Computed values

r2SCAN + spin-orbit coupling run on CaPtSi (P2_13, no. 198) (remark: The undoped crystal's own electrons and holes change the coefficient by 10 μV/K or more up to 10²¹ per cm³ at 300 K, up to 10²¹ at 600 K and up to 10²¹ at 900 K, and the second set's often at heavier doping and lower temperature too. Those values hang on the overlap, and on giving electrons and holes the same relaxation time. HSE06 gives these bands no gap) finished: intrinsic electron or hole concentration at room temperature = 1.3e+21 cm^-3, intrinsic electron or hole concentration at 600 K = 1.4e+21 cm^-3, intrinsic electron or hole concentration at 900 K = 1.4e+21 cm^-3
HSE06 + spin-orbit coupling run on AgMgGaSe3 (Cm, no. 8) finished: intrinsic electron or hole concentration at 900 K = 1.3e+16 cm^-3
r2SCAN + spin-orbit coupling run on Mg2Ge2As3P (C2, no. 5) finished: intrinsic electron or hole concentration at 900 K = 1.1e+16 cm^-3
HSE06 + spin-orbit coupling run on BaSn (Cmcm) finished: intrinsic electron or hole concentration at room temperature = 2.9e+20 cm^-3, intrinsic electron or hole concentration at 600 K = 3.3e+20 cm^-3, intrinsic electron or hole concentration at 900 K = 4e+20 cm^-3
r2SCAN + spin-orbit coupling run on monoclinic Cu2GeS3 (Cc) (remark: The undoped crystal's own electrons and holes change the coefficient by 10 μV/K or more up to 10¹⁹ per cm³ at 600 K and up to 10¹⁹ at 900 K, and the second set's often at heavier doping and lower temperature too. Those values, of which some even have their sign reversed, hang on the gap, and on giving electrons and holes the same relaxation time. r2SCAN usually makes a gap too narrow. HSE06 gives these bands a gap of 1.20 eV) finished: intrinsic electron or hole concentration at room temperature = 2.1e+15 cm^-3, intrinsic electron or hole concentration at 600 K = 5.3e+17 cm^-3, intrinsic electron or hole concentration at 900 K = 6e+18 cm^-3
HSE06 + spin-orbit coupling run on CuScSeS (C2/m, no. 12) finished: intrinsic electron or hole concentration at 900 K = 5.3e+15 cm^-3
HSE06 + spin-orbit coupling run on cubic antiperovskite Ca3BiN finished: intrinsic electron or hole concentration at room temperature = 2.6e+13 cm^-3, intrinsic electron or hole concentration at 600 K = 3.7e+16 cm^-3, intrinsic electron or hole concentration at 900 K = 5.8e+17 cm^-3
r2SCAN + spin-orbit coupling run on YGaI (P-3m1) (remark: The undoped crystal's own electrons and holes change the coefficient by 10 μV/K or more up to 10²¹ per cm³ at 300 K, up to 10²¹ at 600 K and up to 10²¹ at 900 K, and the second set's often at heavier doping and lower temperature too. Those values, of which some even have their sign reversed, hang on the overlap, and on giving electrons and holes the same relaxation time. r2SCAN can close a real gap. HSE06 gives these bands no gap) finished: intrinsic electron or hole concentration at room temperature = 3.6e+20 cm^-3, intrinsic electron or hole concentration at 600 K = 4.1e+20 cm^-3, intrinsic electron or hole concentration at 900 K = 4.9e+20 cm^-3
HSE06 + spin-orbit coupling run on Lu3BC3 (Cmcm, no. 63) finished: intrinsic electron or hole concentration at room temperature = 4.5e+20 cm^-3, intrinsic electron or hole concentration at 600 K = 4.6e+20 cm^-3, intrinsic electron or hole concentration at 900 K = 5e+20 cm^-3
HSE06 + spin-orbit coupling run on GaGeAsS (P3m1, no. 156) finished: intrinsic electron or hole concentration at 900 K = 6.6e+15 cm^-3
HSE06 + spin-orbit coupling run on Bi2Ge3S6 (C2/m, no. 12) finished: intrinsic electron or hole concentration at room temperature = 2.9e+15 cm^-3, intrinsic electron or hole concentration at 600 K = 5.4e+17 cm^-3, intrinsic electron or hole concentration at 900 K = 4.9e+18 cm^-3
r2SCAN + spin-orbit coupling run on Sr2AgCuSe2F2 (P-4m2, no. 115) finished: intrinsic electron or hole concentration at 900 K = 8.3e+15 cm^-3
HSE06 + spin-orbit coupling run on MoSeS (P-3m1, no. 164) finished: intrinsic electron or hole concentration at 900 K = 8.4e+16 cm^-3
HSE06 + spin-orbit coupling run on MgZn2P2 (P-3m1) finished: intrinsic electron or hole concentration at 600 K = 5.4e+14 cm^-3, intrinsic electron or hole concentration at 900 K = 5.6e+16 cm^-3
HSE06 + spin-orbit coupling run on SrCu2SiSe4 (I222) finished: intrinsic electron or hole concentration at 600 K = 6.1e+13 cm^-3, intrinsic electron or hole concentration at 900 K = 7.9e+15 cm^-3
r2SCAN + spin-orbit coupling run on Ag2TiTeO6 (R3, no. 146) (remark: The undoped crystal's own electrons and holes change the coefficient by 10 μV/K or more up to 10¹⁸ per cm³ at 900 K, and the second set's often at heavier doping and lower temperature too. Those values hang on the gap, and on giving electrons and holes the same relaxation time. r2SCAN usually makes a gap too narrow. HSE06 gives these bands a gap of 2.41 eV) finished: intrinsic electron or hole concentration at 900 K = 1.5e+17 cm^-3
r2SCAN + spin-orbit coupling run on PbCdO3 (Pnma) (remark: The undoped crystal's own electrons and holes change the coefficient by 10 μV/K or more up to 10¹⁹ per cm³ at 300 K, up to 10²⁰ at 600 K and up to 10²¹ at 900 K, and the second set's often at heavier doping and lower temperature too. Those values, of which some even have their sign reversed, hang on the gap, and on giving electrons and holes the same relaxation time. r2SCAN usually makes a gap too narrow. HSE06 gives these bands a gap of 0.80 eV) finished: intrinsic electron or hole concentration at room temperature = 6.9e+17 cm^-3, intrinsic electron or hole concentration at 600 K = 1e+19 cm^-3, intrinsic electron or hole concentration at 900 K = 3.1e+19 cm^-3
HSE06 + spin-orbit coupling run on SrPtGe (P2_13, no. 198) finished: intrinsic electron or hole concentration at room temperature = 1.1e+21 cm^-3, intrinsic electron or hole concentration at 600 K = 1.1e+21 cm^-3, intrinsic electron or hole concentration at 900 K = 1.2e+21 cm^-3
HSE06 + spin-orbit coupling run on ZnInGaTe4 (I-4, no. 82) finished: intrinsic electron or hole concentration at 900 K = 3e+15 cm^-3
r2SCAN + spin-orbit coupling run on Ba2HfSe4 (I4/mmm, no. 139) (remark: The undoped crystal's own electrons and holes change the coefficient by 10 μV/K or more up to 10¹⁸ per cm³ at 600 K and up to 10¹⁹ at 900 K, and the second set's often at heavier doping and lower temperature too. Those values, of which some even have their sign reversed, hang on the gap, and on giving electrons and holes the same relaxation time. r2SCAN usually makes a gap too narrow. HSE06 gives these bands a gap of 1.12 eV) finished: intrinsic electron or hole concentration at 600 K = 5e+16 cm^-3, intrinsic electron or hole concentration at 900 K = 1.2e+18 cm^-3
HSE06 + spin-orbit coupling run on Sr2Sn(Se4)(OH)6·6H2O (P-1, no. 2) finished: intrinsic electron or hole concentration at 900 K = 3.1e+16 cm^-3
HSE06 + spin-orbit coupling run on TaSiAs (P4/nmm, no. 129) finished: intrinsic electron or hole concentration at room temperature = 6.1e+20 cm^-3, intrinsic electron or hole concentration at 600 K = 7.3e+20 cm^-3, intrinsic electron or hole concentration at 900 K = 9.1e+20 cm^-3
r2SCAN + spin-orbit coupling run on BaCu3InS4 (Ama2, no. 40) (remark: The undoped crystal's own electrons and holes change the coefficient by 10 μV/K or more up to 10¹⁸ per cm³ at 900 K, and the second set's often at heavier doping and lower temperature too. Those values hang on the gap, and on giving electrons and holes the same relaxation time. r2SCAN usually makes a gap too narrow. HSE06 gives these bands a gap of 2.03 eV) finished: intrinsic electron or hole concentration at 600 K = 8.3e+14 cm^-3, intrinsic electron or hole concentration at 900 K = 6.9e+16 cm^-3
HSE06 + spin-orbit coupling run on BiSb3S6 (P2_1/m, no. 11) finished: intrinsic electron or hole concentration at 600 K = 6.3e+14 cm^-3, intrinsic electron or hole concentration at 900 K = 6.3e+16 cm^-3
HSE06 + spin-orbit coupling run on WSe2 (P-6m2, no. 187) finished: intrinsic electron or hole concentration at 900 K = 2e+16 cm^-3
HSE06 + spin-orbit coupling run on Ag3PSe4 (I-42m) finished: intrinsic electron or hole concentration at 900 K = 2.4e+16 cm^-3
r2SCAN + spin-orbit coupling run on HgCdTe2 (Cm, no. 8) (remark: The undoped crystal's own electrons and holes change the coefficient by 10 μV/K or more up to 10¹⁸ per cm³ at 300 K, up to 10¹⁹ at 600 K and up to 10²⁰ at 900 K, and the second set's often at heavier doping and lower temperature too. Those values, of which some even have their sign reversed, hang on the gap, and on giving electrons and holes the same relaxation time. r2SCAN usually makes a gap too narrow. HSE06 gives these bands a gap of 0.45 eV) finished: intrinsic electron or hole concentration at room temperature = 1e+17 cm^-3, intrinsic electron or hole concentration at 600 K = 1.1e+18 cm^-3, intrinsic electron or hole concentration at 900 K = 3.4e+18 cm^-3
r2SCAN + spin-orbit coupling run on rock-salt TbN (remark: The undoped crystal's own electrons and holes change the coefficient by 10 μV/K or more up to 10¹⁹ per cm³ at 600 K and up to 10²⁰ at 900 K, and the second set's often at heavier doping and lower temperature too. Those values, of which some even have their sign reversed, hang on the gap, and on giving electrons and holes the same relaxation time. r2SCAN usually makes a gap too narrow. In the DFT code and without spin-orbit coupling, HSE06 gives these bands a gap of 0.79 eV) finished: intrinsic electron or hole concentration at room temperature = 3.4e+16 cm^-3, intrinsic electron or hole concentration at 600 K = 2.2e+18 cm^-3, intrinsic electron or hole concentration at 900 K = 1.2e+19 cm^-3
HSE06 + spin-orbit coupling run on Y2GeNbN5 (Cmc2_1, no. 36) finished: intrinsic electron or hole concentration at 600 K = 1.2e+15 cm^-3, intrinsic electron or hole concentration at 900 K = 8.7e+16 cm^-3
HSE06 + spin-orbit coupling run on Ga2SnTe (I-42d) finished: intrinsic electron or hole concentration at room temperature = 2.6e+13 cm^-3, intrinsic electron or hole concentration at 600 K = 2.3e+16 cm^-3, intrinsic electron or hole concentration at 900 K = 4.2e+17 cm^-3
HSE06 + spin-orbit coupling run on CdSnAsP (I2_12_12_1, no. 24) finished: intrinsic electron or hole concentration at 600 K = 4.6e+15 cm^-3, intrinsic electron or hole concentration at 900 K = 1.2e+17 cm^-3
r2SCAN + spin-orbit coupling run on Hf2FePdSb2 (I-42d, no. 122) (remark: The undoped crystal's own electrons and holes change the coefficient by 10 μV/K or more up to 10¹⁹ per cm³ at 900 K, and the second set's often at heavier doping and lower temperature too. Those values hang on the gap, and on giving electrons and holes the same relaxation time. HSE06 gives these bands a gap of 1.20 eV) finished: intrinsic electron or hole concentration at 600 K = 3.7e+16 cm^-3, intrinsic electron or hole concentration at 900 K = 1.6e+18 cm^-3